Computed values

With r2SCAN meta-GGA, we obtain for silica in P3_121 (α-quartz structure, (0001)[-12-10] shear, all other stress components relaxed) (remark: the indices depend on the axes' setting, which may be turned 180° about c from the usual one; on a k-mesh that may miss the band edges; past the first instability in r2SCAN) a calculated band gap at 14% shear strain of 6.20 eV and a calculated band gap at 14.4% shear strain of 6.21 eV.
Calculations on the (V_Si–Al_Si) defect complex in silicon-I (charge -2, spin 1/2, about C2h symmetry, nucleus: Si with 4 Si at 2.36 to 2.39 Å, 4.02 Å from the atom with the most spin, mean of 4 alike) with DD-PBE0 on HSE06 geometries (remark: the isotropic part lacks core polarization) yield a Si-29 contact hyperfine constant of -5.49 MHz and a b(²⁹Si) (A∥ = a + 2b) of -1.28 MHz.
Calculations on H interstitial defect in amorphous InGaZnO4, cooling rate = 270 K/ps (mean of the samples) with r2SCAN meta-GGA (remark: a learned potential made the glass; not checked against measurements; the RPA puts such levels lower in energy) yield an E_c − E(+1/-1) between the ground-state sites of the two charge states (q = -1: hydride only) of -0.99 eV.
Calculations on Si(nPr)Cl3 adsorbed on amorphous HfO2 with 6.7 OH per nm² (coverage 0.84 per nm², reacted: split into SiC3H7Cl2 (on O) and Cl (on Hf), 1 Si-Cl bond opened) with HSE06-D3//r2SCAN+rVV10 (remark: not checked against measurements; one small patch, and a learned potential made the glass; other products may be lower) yield an adsorption energy with surface reaction, referenced to the gas-phase molecule (exothermic negative) of -2.02 eV.
Calculations on the reaction Ru(MeCp)2(g) + 24 H2O(g) → Ru(s) + 12 CO2(g) + 31 H2(g) with ωB97M(2) with measured sublimation enthalpies (remark: the same calculation in ωB97M-V missed its lab check) yield a change in enthalpy on reaction, ΔH, at 298 K of 9.87 eV.
Calculations on the edge dislocation with Burgers vector along ⟨100⟩ in molybdenum in Im-3m (⟨100⟩(011) slip system, dislocation line along ⟨011⟩, dipole array with a core–core distance of 20 Å) with DFT (PBEsol) (remark: not checked against measurements) yield a dislocation core energy with the core cutoff radius set to b of 0.694 eV/Å, a line energy of the dislocation, sum of core energy and elastic strain energy of 2.540 eV/Å, a coefficient of ln(R/r_c) in the elastic energy per unit length of 0.898 eV/Å and an excess volume per unit length of dislocation line of 4.0 Å³/Å.